Computed values

Crystal & System & Theory & Remark & Result \\
\hline
gaseous Te(NCO)2 & name: bis(isocyanato)tellurium & binary-encounter-Bethe (BEB) theory on G0W0 levels//ωB97X-D3(BJ) & not checked against measurements & Maxwellian electron-impact ionization rate coefficient at T$_{e}$ = 2 eV 4.3e-16 m³/s; Maxwellian electron-impact ionization rate coefficient at T$_{e}$ = 3 eV 3e-15 m³/s; Maxwellian electron-impact ionization rate coefficient at T$_{e}$ = 5 eV 1.8e-14 m³/s; Maxwellian electron-impact ionization rate coefficient at T$_{e}$ = 10 eV 9.2e-14 m³/s \\
gaseous (SiF3)2O & name: hexafluorodisiloxane & binary-encounter-Bethe (BEB) theory on G0W0 levels//ωB97X-D3(BJ) & not checked against measurements & Maxwellian electron-impact ionization rate coefficient at T$_{e}$ = 2 eV 1.7e-17 m³/s; Maxwellian electron-impact ionization rate coefficient at T$_{e}$ = 3 eV 3.6e-16 m³/s; Maxwellian electron-impact ionization rate coefficient at T$_{e}$ = 5 eV 4.9e-15 m³/s; Maxwellian electron-impact ionization rate coefficient at T$_{e}$ = 10 eV 4.5e-14 m³/s \\
gaseous P(SiH3)3 & name: tris(silyl)phosphine & binary-encounter-Bethe (BEB) theory on G0W0 levels//ωB97X-D3(BJ) & not checked against measurements & Maxwellian electron-impact ionization rate coefficient at T$_{e}$ = 2 eV 5.5e-16 m³/s; Maxwellian electron-impact ionization rate coefficient at T$_{e}$ = 3 eV 4.6e-15 m³/s; Maxwellian electron-impact ionization rate coefficient at T$_{e}$ = 5 eV 3e-14 m³/s; Maxwellian electron-impact ionization rate coefficient at T$_{e}$ = 10 eV 1.5e-13 m³/s \\
gaseous In(NH2)(NHtBu)2 & name: amidobis(tert-butylamido)indium & binary-encounter-Bethe (BEB) theory on G0W0 levels//ωB97X-D3(BJ) & not checked against measurements & Maxwellian electron-impact ionization rate coefficient at T$_{e}$ = 2 eV 1.1e-15 m³/s; Maxwellian electron-impact ionization rate coefficient at T$_{e}$ = 3 eV 8.1e-15 m³/s; Maxwellian electron-impact ionization rate coefficient at T$_{e}$ = 5 eV 5e-14 m³/s; Maxwellian electron-impact ionization rate coefficient at T$_{e}$ = 10 eV 2.5e-13 m³/s \\
gaseous ZrCl3(OSiH3) & name: trichloro(siloxo)zirconium & binary-encounter-Bethe (BEB) theory on Hartree-Fock orbitals with an ωB97M-V threshold & not checked against measurements & Maxwellian electron-impact ionization rate coefficient at T$_{e}$ = 2 eV 2.2e-16 m³/s \\
gaseous GeH3(tBu) & name: (tert-butyl)germane & binary-encounter-Bethe (BEB) theory on G0W0 levels//ωB97X-D3(BJ) & not checked against measurements & Maxwellian electron-impact ionization rate coefficient at T$_{e}$ = 2 eV 3.2e-16 m³/s; Maxwellian electron-impact ionization rate coefficient at T$_{e}$ = 3 eV 3e-15 m³/s; Maxwellian electron-impact ionization rate coefficient at T$_{e}$ = 5 eV 2.1e-14 m³/s; Maxwellian electron-impact ionization rate coefficient at T$_{e}$ = 10 eV 1.2e-13 m³/s \\
gaseous AlBr2 & name: aluminium dibromide & binary-encounter-Bethe (BEB) theory on G0W0 levels//ωB97X-D3(BJ) & not checked against measurements & Maxwellian electron-impact ionization rate coefficient at T$_{e}$ = 2 eV 5e-16 m³/s; Maxwellian electron-impact ionization rate coefficient at T$_{e}$ = 3 eV 3.8e-15 m³/s; Maxwellian electron-impact ionization rate coefficient at T$_{e}$ = 5 eV 2.2e-14 m³/s; Maxwellian electron-impact ionization rate coefficient at T$_{e}$ = 10 eV 1e-13 m³/s \\
gaseous Ni(vtms)(CO)2 & name: dicarbonyl(vinyltrimethylsilane)nickel & binary-encounter-Bethe (BEB) theory on G0W0 levels//ωB97X-D3(BJ) & not checked against measurements & Maxwellian electron-impact ionization rate coefficient at T$_{e}$ = 2 eV 8.2e-16 m³/s; Maxwellian electron-impact ionization rate coefficient at T$_{e}$ = 3 eV 5.8e-15 m³/s; Maxwellian electron-impact ionization rate coefficient at T$_{e}$ = 5 eV 3.6e-14 m³/s; Maxwellian electron-impact ionization rate coefficient at T$_{e}$ = 10 eV 1.9e-13 m³/s \\
gaseous Ta(OEt)5 & name: pentaethoxotantalum & binary-encounter-Bethe (BEB) theory on G0W0 levels//ωB97X-D3(BJ) & not checked against measurements & Maxwellian electron-impact ionization rate coefficient at T$_{e}$ = 2 eV 8.4e-16 m³/s; Maxwellian electron-impact ionization rate coefficient at T$_{e}$ = 3 eV 7.5e-15 m³/s; Maxwellian electron-impact ionization rate coefficient at T$_{e}$ = 5 eV 5.2e-14 m³/s; Maxwellian electron-impact ionization rate coefficient at T$_{e}$ = 10 eV 2.9e-13 m³/s \\
gaseous ZrHF2 & name: difluorohydridozirconium & binary-encounter-Bethe (BEB) theory on G0W0 levels//ωB97X-D3(BJ) & not checked against measurements & Maxwellian electron-impact ionization rate coefficient at T$_{e}$ = 2 eV 3.2e-16 m³/s; Maxwellian electron-impact ionization rate coefficient at T$_{e}$ = 3 eV 2e-15 m³/s; Maxwellian electron-impact ionization rate coefficient at T$_{e}$ = 5 eV 1.1e-14 m³/s; Maxwellian electron-impact ionization rate coefficient at T$_{e}$ = 10 eV 5.2e-14 m³/s \\
gaseous SiFI3 & name: fluorotriiodosilane & binary-encounter-Bethe (BEB) theory on G0W0 levels//ωB97X-D3(BJ) & not checked against measurements & Maxwellian electron-impact ionization rate coefficient at T$_{e}$ = 2 eV 8.4e-16 m³/s; Maxwellian electron-impact ionization rate coefficient at T$_{e}$ = 3 eV 6.4e-15 m³/s; Maxwellian electron-impact ionization rate coefficient at T$_{e}$ = 5 eV 3.7e-14 m³/s; Maxwellian electron-impact ionization rate coefficient at T$_{e}$ = 10 eV 1.7e-13 m³/s \\
gaseous GaF3(C2H4) & name: (ethylene)trifluorogallium & binary-encounter-Bethe (BEB) theory on G0W0 levels//ωB97X-D3(BJ) & not checked against measurements & Maxwellian electron-impact ionization rate coefficient at T$_{e}$ = 2 eV 5.2e-17 m³/s; Maxwellian electron-impact ionization rate coefficient at T$_{e}$ = 3 eV 7.4e-16 m³/s; Maxwellian electron-impact ionization rate coefficient at T$_{e}$ = 5 eV 7.4e-15 m³/s; Maxwellian electron-impact ionization rate coefficient at T$_{e}$ = 10 eV 5.3e-14 m³/s \\
gaseous Se(iPr)Cl & name: chloro(isopropyl)selenium & binary-encounter-Bethe (BEB) theory on G0W0 levels//ωB97X-D3(BJ) & not checked against measurements & Maxwellian electron-impact ionization rate coefficient at T$_{e}$ = 2 eV 5.6e-16 m³/s; Maxwellian electron-impact ionization rate coefficient at T$_{e}$ = 3 eV 4.1e-15 m³/s; Maxwellian electron-impact ionization rate coefficient at T$_{e}$ = 5 eV 2.5e-14 m³/s; Maxwellian electron-impact ionization rate coefficient at T$_{e}$ = 10 eV 1.2e-13 m³/s \\
gaseous TeO2 & name: tellurium dioxide & binary-encounter-Bethe (BEB) theory on G0W0 levels//ωB97X-D3(BJ) & not checked against measurements & Maxwellian electron-impact ionization rate coefficient at T$_{e}$ = 2 eV 1.4e-16 m³/s; Maxwellian electron-impact ionization rate coefficient at T$_{e}$ = 3 eV 1.3e-15 m³/s; Maxwellian electron-impact ionization rate coefficient at T$_{e}$ = 5 eV 9.3e-15 m³/s; Maxwellian electron-impact ionization rate coefficient at T$_{e}$ = 10 eV 5e-14 m³/s \\
gaseous SeH(NHtBu) & name: (tert-butylamido)hydridoselenium & binary-encounter-Bethe (BEB) theory on Hartree-Fock orbitals with an ωB97M-V threshold & not checked against measurements & Maxwellian electron-impact ionization rate coefficient at T$_{e}$ = 2 eV 5.1e-16 m³/s; Maxwellian electron-impact ionization rate coefficient at T$_{e}$ = 3 eV 3.7e-15 m³/s; Maxwellian electron-impact ionization rate coefficient at T$_{e}$ = 5 eV 2.3e-14 m³/s; Maxwellian electron-impact ionization rate coefficient at T$_{e}$ = 10 eV 1.2e-13 m³/s \\
gaseous Rh(Me-amd) & name: (N,N'-dimethylacetamidinato)rhodium & binary-encounter-Bethe (BEB) theory on G0W0 levels//ωB97X-D3(BJ) & not checked against measurements; a ground state's spin is unsure & Maxwellian electron-impact ionization rate coefficient at T$_{e}$ = 2 eV 2.9e-15 m³/s; Maxwellian electron-impact ionization rate coefficient at T$_{e}$ = 3 eV 1.3e-14 m³/s; Maxwellian electron-impact ionization rate coefficient at T$_{e}$ = 5 eV 5.7e-14 m³/s; Maxwellian electron-impact ionization rate coefficient at T$_{e}$ = 10 eV 2.2e-13 m³/s \\
gaseous NbPhF4 & name: tetrafluoro(phenyl)niobium & binary-encounter-Bethe (BEB) theory on G0W0 levels//ωB97X-D3(BJ) & not checked against measurements & Maxwellian electron-impact ionization rate coefficient at T$_{e}$ = 2 eV 3.8e-16 m³/s; Maxwellian electron-impact ionization rate coefficient at T$_{e}$ = 3 eV 3.3e-15 m³/s; Maxwellian electron-impact ionization rate coefficient at T$_{e}$ = 5 eV 2.3e-14 m³/s; Maxwellian electron-impact ionization rate coefficient at T$_{e}$ = 10 eV 1.3e-13 m³/s \\
gaseous ZnCl(NMe2) & name: chloro(dimethylamido)zinc & binary-encounter-Bethe (BEB) theory on G0W0 levels//ωB97X-D3(BJ) & not checked against measurements & Maxwellian electron-impact ionization rate coefficient at T$_{e}$ = 2 eV 4.3e-16 m³/s; Maxwellian electron-impact ionization rate coefficient at T$_{e}$ = 3 eV 3.1e-15 m³/s; Maxwellian electron-impact ionization rate coefficient at T$_{e}$ = 5 eV 1.9e-14 m³/s; Maxwellian electron-impact ionization rate coefficient at T$_{e}$ = 10 eV 9.9e-14 m³/s \\
gaseous ReO2(NH2) & name: amidodioxorhenium & binary-encounter-Bethe (BEB) theory on G0W0 levels//ωB97X-D3(BJ) & not checked against measurements & Maxwellian electron-impact ionization rate coefficient at T$_{e}$ = 2 eV 3.1e-16 m³/s; Maxwellian electron-impact ionization rate coefficient at T$_{e}$ = 3 eV 2.3e-15 m³/s; Maxwellian electron-impact ionization rate coefficient at T$_{e}$ = 5 eV 1.4e-14 m³/s; Maxwellian electron-impact ionization rate coefficient at T$_{e}$ = 10 eV 7.3e-14 m³/s \\
gaseous PH2(iPr) & name: isopropylphosphine & binary-encounter-Bethe (BEB) theory on G0W0 levels//ωB97X-D3(BJ) & not checked against measurements & Maxwellian electron-impact ionization rate coefficient at T$_{e}$ = 2 eV 3.4e-16 m³/s; Maxwellian electron-impact ionization rate coefficient at T$_{e}$ = 3 eV 2.8e-15 m³/s; Maxwellian electron-impact ionization rate coefficient at T$_{e}$ = 5 eV 1.9e-14 m³/s; Maxwellian electron-impact ionization rate coefficient at T$_{e}$ = 10 eV 9.7e-14 m³/s \\
gaseous B(SH) & name: (sulfanyl)boron & binary-encounter-Bethe (BEB) theory on G0W0 levels//ωB97X-D3(BJ) & not checked against measurements & Maxwellian electron-impact ionization rate coefficient at T$_{e}$ = 2 eV 2.7e-16 m³/s; Maxwellian electron-impact ionization rate coefficient at T$_{e}$ = 3 eV 1.9e-15 m³/s; Maxwellian electron-impact ionization rate coefficient at T$_{e}$ = 5 eV 1.1e-14 m³/s; Maxwellian electron-impact ionization rate coefficient at T$_{e}$ = 10 eV 5.1e-14 m³/s \\
gaseous TiClBr3 & name: tribromochlorotitanium & binary-encounter-Bethe (BEB) theory on G0W0 levels//ωB97X-D3(BJ) & not checked against measurements & Maxwellian electron-impact ionization rate coefficient at T$_{e}$ = 2 eV 4.7e-16 m³/s; Maxwellian electron-impact ionization rate coefficient at T$_{e}$ = 3 eV 4.3e-15 m³/s; Maxwellian electron-impact ionization rate coefficient at T$_{e}$ = 5 eV 2.9e-14 m³/s; Maxwellian electron-impact ionization rate coefficient at T$_{e}$ = 10 eV 1.5e-13 m³/s \\
gaseous COBr & name: bromooxocarbon & binary-encounter-Bethe (BEB) theory on G0W0 levels//ωB97X-D3(BJ) & not checked against measurements & Maxwellian electron-impact ionization rate coefficient at T$_{e}$ = 2 eV 1.6e-16 m³/s; Maxwellian electron-impact ionization rate coefficient at T$_{e}$ = 3 eV 1.4e-15 m³/s; Maxwellian electron-impact ionization rate coefficient at T$_{e}$ = 5 eV 9.5e-15 m³/s; Maxwellian electron-impact ionization rate coefficient at T$_{e}$ = 10 eV 5e-14 m³/s \\
gaseous GeOI & name: iodooxogermanium & binary-encounter-Bethe (BEB) theory on G0W0 levels//ωB97X-D3(BJ) & not checked against measurements & Maxwellian electron-impact ionization rate coefficient at T$_{e}$ = 2 eV 3.6e-16 m³/s; Maxwellian electron-impact ionization rate coefficient at T$_{e}$ = 3 eV 2.9e-15 m³/s; Maxwellian electron-impact ionization rate coefficient at T$_{e}$ = 5 eV 1.7e-14 m³/s; Maxwellian electron-impact ionization rate coefficient at T$_{e}$ = 10 eV 8.2e-14 m³/s \\